First-principles data

crystal, case, method, interatomic C-Zr distance in the activated complex (bond made by the reaction) [angstrom], interatomic In-F distance in the activated complex (bond made by the reaction) [angstrom], In-C separation at the saddle point (bond broken in the reaction) [angstrom], F-Zr separation at the saddle point (bond broken in the reaction) [angstrom], lower bound on the imaginary frequency of the transition state [1/cm]
β-ZrF4(100) surface, "ligand transfer F* + In(CH3)3 → CH3* + InF(CH3)2, which hands CH3 to a top Zr atom (originally bonded to 6 F), A = 1.54 nm² per surface cell", r2SCAN+rVV10, 2.32, 2.57, 2.75, 1.94, 47